Calculated properties

## bare Mo(110) versus amorphous Al2O3 with 7.2 OH per nm², initial uptake of GaCl3 with no inhibitor, precursor at 10 Pa
transition-state theory on rev-vdW-DF2//r2SCAN+rVV10 (no better than guessing on published processes) results
remark: this method missed its lab check on sticking probabilities; first steps on ideal surfaces, not a film's selectivity; one patch of a glass that a learned potential made; the limits are for a further step that takes 1 s or no time; the slab has a lower form; this approach missed its lab check on selectivity; uptake on Al2O3 may be too high; uptake on Mo(110) may be too high
lower bound on the base-10 logarithm of the uptake rate on Mo(110) relative to Al2O3 at 350 °C: 0.0
upper estimate of log10 of the uptake rate on Mo(110) relative to Al2O3 at 350 °C: 1.3